{"formula": "freestanding (001)-oriented monoclinic ZrO₂ (P21/c) thin film with a thickness of 6 cation layers", "case": "2×1, no adsorbates, 2 Nd_Zr + 1 V_O / 54 Å², dopants in the outermost cation layer", "xc": "r2SCAN+rVV10", "remark": "this method missed its lab check; includes a lasting rearrangement of the host; the doped film is only metastable with the dopants in the middle; includes a rearrangement of a face with the dopants in the middle", "energy of segregation from the centre of the film (negative if favourable) [eV per Nd]": -0.664}
{"formula": "a free-standing (101) film of 6 cation layers cut from tetragonal (P42/nmc) Hf0.5Zr0.5O2", "case": "indexed on a 3.6 × 3.6 × 5.2 Å cell, Hf and Zr in alternate planes, bare, doped with 2 Nd for Hf and 1 O vacancy per 45 Å² cell, dopants in the outermost cation layer", "xc": "LDA on r2SCAN+rVV10 geometries", "remark": "the same calculation in r2SCAN+rVV10 missed its lab check; the doped film is only metastable; includes the doped film's leaving its phase with the dopants in the middle", "energy of segregation from the centre of the film (negative if favourable) [eV per Nd]": -0.672}